Simulation summary

Q: What does OFR2 give for a (010)-oriented surface of Al4GaIr [No. 141] (10.5 Å thick film) (remark: doubtful: it includes the strain energy of another functional's geometry)?
A: The γ_surf is 1.41 J m-2.

Task: estimate the r²SCAN result for a (010)-oriented surface of NiSe4V2 [No. 12] (8.3 Å thick film).
Answer: γ_surf 0.61 J m-2

Q: What does r²SCAN give for a (110)-oriented surface of AlOTi3 [No. 63] (11.6 Å thick film)?
A: The γ_surf is 2.21 J m-2.

Q: What does PET-OMat-S (machine-learned potential) give for a (100)-oriented surface of NbO4V [No. 35] (13.1 Å thick film)?
A: The γ_surf is 1.12 J m-2.

Q: What does HSE give for a (010)-oriented surface of Mg2N3Ta [No. 12] (9.2 Å thick film) (remark: doubtful: it includes the strain energy of another functional's geometry)?
A: The γ_surf is 3.24 J m-2.

Task: estimate the SCAN+rVV10 result for a (100)-oriented surface of Al3GaInP5 [No. 44] (7.8 Å thick film) (remark: doubtful: it includes the strain energy of another functional's geometry).
Answer: γ_surf 1.04 J m-2

Q: What does r²SCAN give for a (010)-oriented surface of C2KRb [No. 62] (5.7 Å thick film)?
A: The γ_surf is 0.27 J m-2.

Task: estimate the WC result for a (11-20)-oriented surface of Ba2GeNi [No. 160] (6.4 Å thick film) (remark: doubtful: it includes the strain energy of another functional's geometry).
Answer: γ_surf 0.77 J m-2

Q: What does GGA-PBEsol give for a (100)-oriented surface of MoNb8V2 [No. 12] (7.5 Å thick film)?
A: The γ_surf is 2.77 J m-2.

Task: estimate the vdW-DF3-opt2 result for a (100)-oriented surface of In3Zn2 [No. 127] (7.2 Å thick film) (remark: doubtful: it includes the strain energy of another functional's geometry).
Answer: γ_surf 0.54 J m-2

Q: What does SevenNet-0 (machine-learned potential) give for the (100) surface of Ir5Pt [Cmmm] (3.8 Å film)?
A: The γ_surf is 1.84 J m-2.

Task: estimate the vdW-DF-cx result for the (10-10) surface of Ti3IrCo2 [P-3m1] (11.0 Å film) (remark: doubtful: it includes the strain energy of another functional's geometry).
Answer: γ_surf 2.58 J m-2

Q: What does MS2 give for the (10-11) surface of MgCu2Se2 [R-3m] (10.0 Å film) (remark: doubtful: it includes the strain energy of another functional's geometry)?
A: The γ_surf is 0.47 J m-2.

Q: What does PET-MAD-S 1.6 (machine-learned potential) give for a (010)-oriented surface of Al2AsSb [No. 26] (14.4 Å thick film)?
A: The γ_surf is 0.62 J m-2.

Task: estimate the MACE-MPA-0 (machine-learned potential) result for a (10-10)-oriented surface of Ge3La2Zn6 [No. 189] (6.6 Å thick film).
Answer: γ_surf 0.90 J m-2

Task: estimate the PET-OMat-S (machine-learned potential) result for a (010)-oriented surface of As2Mo [No. 12] (6.6 Å thick film).
Answer: γ_surf 1.30 J m-2